Computed values

| Crystal | Symmetry | Functional | K0 [GPa] |
|---|---|---|---|
| Ca3HgO4 | P4/mmm | SevenNet-l3i5 (machine-learned potential) | 104 |
| Mg3ZnO4 | Cmmm | RPBE | 146 |
| CdHgTe2 | P3m1 | Stillinger-Weber (force field) | 42 |
| LiCdF3 | Pm-3m | BLYP | 51 |